| crystal | symmetry | functional | wavelength at the reflectance minimum [nm] | minimum reflectance of the dip [%] |
|---|---|---|---|---|
| SnAuSe2 | R-3m | r2SCAN | 610 | 42 |
| VMnAl | P4/nmm | r2SCAN | 650 | 52 |
| SnAgSrBa | F-43m | r2SCAN | 620 | 36 |
| NiY4TeSe2 | P2/m | r²SCAN+rVV10 | 500 | 26 |
| RhNiLa | Imma | r2SCAN | 480 | 50 |
| Zn2Ag3Mg2 | C2/m | r2SCAN | 610 | 65 |
| Sn3La5As | P6_3/mcm | r2SCAN | 700 | 42 |
| HI2 | C2/m | r²SCAN+rVV10 | 530 | 9 |
| Cu2Ca2As3 | Cmcm | r2SCAN | 670 | 22 |
| CoMn2Ti3 | P4/mmm | r2SCAN | 560 | 52 |
| Cu2Ni2Ca3Sb4 | P-3m1 | r2SCAN | 630 | 28 |
| ZnNiCoMn | F-43m | r2SCAN | 460 | 42 |
| Y4SiSeS2 | P2/m | r2SCAN | 700 | 25 |
| AlPd2Sc | P6_3/mmc | r2SCAN | 560 | 34 |
| In2Mg2Ca3 | Immm | r2SCAN | 410 | 47 |
| RbSnGeTe3 | Cmcm | r²SCAN+rVV10 | 720 | 32 |
| FeLaBN | P4/nmm | r2SCAN | 670 | 40 |
| AuSc2YC | P4/mmm | r2SCAN | 570 | 41 |
| HfTiMn2 | P4/mmm | r2SCAN | 620 | 36 |
| IrPdCuS4 | Imma | r2SCAN | 520 | 33 |
| HgCs2Cl | Cmcm | r²SCAN+rVV10 | 500 | 4 |
| ordered YTe0.75Se0.25 | R-3m | r²SCAN+rVV10 | 440 | 13 |
| Pd2Y3 | R-3 | r2SCAN | 410 | 34 |
| Ac2Sr3N4 | C2/m | r2SCAN | 650 | 25 |